Simulation summary

Li2Ba2ZrS5 [C2/m], -0.5% biaxial strain parallel to (001)
functional: r2SCAN meta-GGA
strain energy per atom: 0.382 meV atom⁻¹
mean in-plane stress (negative in compression): -0.525 GPa

ordered Mg0.25Cd0.25Zn0.5O [R3m]
functional: DSH
calculated lowest direct bandgap: 2.896 eV

Y2AgGe [Amm2]
functional: HSE06 hybrid DFT
remark: without LO-TO splitting
maximum zone-center phonon frequency (no LO-TO splitting): 180 cm-1

hexagonal InGaO3 [P63/mmc]
functional: PET-OMAD-S (machine-learned potential)
G_VRH: 75.72 GPa
aggregate Young's modulus Y (VRH): 199.1 GPa
elastic modulus C11: 273.6 GPa
elastic modulus C12: 147.0 GPa
elastic modulus C13: 124.6 GPa
elastic modulus C33: 269.9 GPa

Pd2GeSb [Pmc21]
functional: PET-OMAD-S (machine-learned potential)
atomic volume: 17.8 Å³/atom

Ag3NbS3Se [R3m]
functional: DFT (PBEsol)
E_form: -0.46 eV atom⁻¹

La2NiAs2 [I4/mmm]
functional: PBEsol+DMFT
long-time d-shell moment in the paramagnet (maximum over sites): 0.000 Bohr magnetons
max. d-shell μ_inst: 0.537 Bohr magnetons
quasiparticle mass renormalization: 1.003

SrPdO3 [P6322]
functional: DFT-LDA
remark: doubtful: it includes the strain energy of another functional's geometry
E_form: -1.77 eV atom⁻¹